Calculated properties

| Compound | Space group | observed | Theory | Result |
|---|---|---|---|---|
| monoclinic Bi4Se5S | P21/m | - | r2SCAN+rVV10 | density 7.49 g/cc; energy relative to competing phases 13 meV atom⁻¹; E_coh 3.11 eV atom⁻¹ |
| tetragonal Mn4FeAs4 | I4/m | - | r2SCAN meta-GGA | density 6.31 g/cc; energy relative to competing phases 61 meV atom⁻¹; E_coh 3.56 eV atom⁻¹; DOS at E_F 0.42 per eV per atom |
| monoclinic Cs4FeRuO6 | C2 | - | r2SCAN+U | density 5.39 g/cc; energy relative to competing phases 39 meV atom⁻¹ |
| monoclinic BaBi3 | C2/m | - | r2SCAN+rVV10 | density 8.52 g/cc; energy relative to competing phases 20 meV atom⁻¹; E_coh 3.06 eV atom⁻¹; DOS at E_F 0.22 per eV per atom |
| monoclinic CsInZrTe3 | P21/c | - | r2SCAN meta-GGA | density 5.15 g/cc; E_coh 3.58 eV atom⁻¹; DOS at E_F 0.17 per eV per atom |
| tetragonal V5Ge3 | I4/mcm | - | r2SCAN meta-GGA | density 7.08 g/cc; energy relative to competing phases -34 meV atom⁻¹; E_coh 4.80 eV atom⁻¹; DOS at E_F 0.34 per eV per atom |
| rhombohedral CuBe3AlO5 | R3m | - | r2SCAN+U | density 4.10 g/cc; energy relative to competing phases 5 meV atom⁻¹ |
| Rh2Si | P-62m | Rh2Si (α-Co2Si type, Pnma): density 9.9 g/cm³ | r2SCAN meta-GGA | density 9.62 g/cc; energy relative to competing phases 71 meV atom⁻¹; E_coh 5.84 eV atom⁻¹; DOS at E_F 0.72 per eV per atom |
| tetragonal ThPaSbTe | P4/nmm | - | r2SCAN meta-GGA | density 10.57 g/cc; energy relative to competing phases 96 meV atom⁻¹; E_coh 5.19 eV atom⁻¹; DOS at E_F 0.58 per eV per atom |
| monoclinic Sr2YbNb4O8Te | P21/m | - | GGA-PBEsol | density 6.77 g/cc; energy relative to competing phases 28 meV atom⁻¹ |
| monoclinic NaTi2BrCl8 | P21 | - | r2SCAN+U+rVV10 | density 2.62 g/cc; energy relative to competing phases 13 meV atom⁻¹ |
| wolframite InTaO4 | P2/c | - | r2SCAN meta-GGA | density 8.23 g/cc; energy relative to competing phases -58 meV atom⁻¹; E_coh 6.25 eV atom⁻¹ |
| orthorhombic antimony pentaselenide | Ama2 | - | r2SCAN+rVV10 | density 4.98 g/cc; energy relative to competing phases 58 meV atom⁻¹; E_coh 2.88 eV atom⁻¹ |
| tetragonal Y5SbTe4 | I4/mmm | - | r2SCAN meta-GGA | density 6.07 g/cc; energy relative to competing phases 22 meV atom⁻¹; E_coh 4.74 eV atom⁻¹; DOS at E_F 0.56 per eV per atom |
| MAX-phase Sc2GaC | - | - | r2SCAN meta-GGA | density 4.13 g/cc; E_coh 5.25 eV atom⁻¹; DOS at E_F 0.563 per eV per atom |
| Sb2O3Cl3 | R32 | - | r2SCAN+rVV10 | density 4.40 g/cc; energy relative to competing phases 239 meV atom⁻¹; E_coh 3.28 eV atom⁻¹; DOS at E_F 0.31 per eV per atom |
| Ba2ZnSe3 | Pnma | - | r2SCAN+rVV10 | density 5.42 g/cc; energy relative to competing phases -17 meV atom⁻¹; E_coh 4.26 eV atom⁻¹ |
| tetragonal WTc3 | P42/mmc | - | r2SCAN meta-GGA | density 13.34 g/cc; energy relative to competing phases 102 meV atom⁻¹; E_coh 6.58 eV atom⁻¹; DOS at E_F 0.98 per eV per atom |
| monoclinic Hf3SnO8 | P2 | - | r2SCAN meta-GGA | density 8.90 g/cc; energy relative to competing phases 34 meV atom⁻¹; E_coh 7.04 eV atom⁻¹ |
| monoclinic LiLa2VO6 | P21/c | - | r2SCAN meta-GGA | density 6.13 g/cc; energy relative to competing phases 53 meV atom⁻¹; E_coh 6.31 eV atom⁻¹ |
| monoclinic SrPtH3 | C2/c | - | r2SCAN+rVV10 | density 7.44 g/cc; energy relative to competing phases 15 meV atom⁻¹; E_coh 3.67 eV atom⁻¹ |
| alpha-vanadyl sulfate | - | density 3.36 g/cm³ (α, powder, X-ray density) | r2SCAN+U | density 3.40 g/cc |
| orthorhombic SrCa3Si4 | Pmm2 | - | r2SCAN meta-GGA | density 2.69 g/cc; energy relative to competing phases 10 meV atom⁻¹; E_coh 3.93 eV atom⁻¹; DOS at E_F 0.35 per eV per atom |
| Dy3ScAlS7 | P63 | - | r2SCAN+rVV10 | density 5.22 g/cc; energy relative to competing phases 60 meV atom⁻¹; DOS at E_F 0.38 per eV per atom |
| trigonal MgCd2P2 | P-3m1 | - | r2SCAN+rVV10 | density 5.08 g/cc; E_coh 2.62 eV atom⁻¹ |
| orthorhombic Hf4V2O13 | Ima2 | - | r2SCAN+U | density 7.61 g/cc; energy relative to competing phases 152 meV atom⁻¹ |
| orthorhombic NaCd11In2 | Ibam | - | r2SCAN meta-GGA | density 7.28 g/cc; energy relative to competing phases 30 meV atom⁻¹; E_coh 1.28 eV atom⁻¹; DOS at E_F 0.25 per eV per atom |
| Nd2Hf2O7 | Fd-3m | density 8.38 g/cm³ | r2SCAN meta-GGA | density 8.30 g/cc; energy relative to competing phases -67 meV atom⁻¹ |
| rhombohedral MgGa2As2Te2S2 | R-3m | - | r2SCAN+rVV10 | density 4.65 g/cc; energy relative to competing phases 41 meV atom⁻¹; E_coh 3.43 eV atom⁻¹; DOS at E_F 0.03 per eV per atom |
| Fe2Sb4O(CO2)4F24 | C2 | - | r2SCAN+U+rVV10 | density 3.11 g/cc; energy relative to competing phases 36 meV atom⁻¹ |
| YF3 | P-3c1 | YF3 (Pnma): cohesive energy 6.14 eV per atom (heats of formation); YF3 (orthorhombic, Pnma): density 5 g/cm³ | r2SCAN meta-GGA | density 5.28 g/cc; energy relative to competing phases 27 meV atom⁻¹; E_coh 6.15 eV atom⁻¹ |
| orthorhombic Ag2GeTe3 | Cmc21 | - | r2SCAN+rVV10 | density 6.04 g/cc; energy relative to competing phases 19 meV atom⁻¹; E_coh 3.03 eV atom⁻¹ |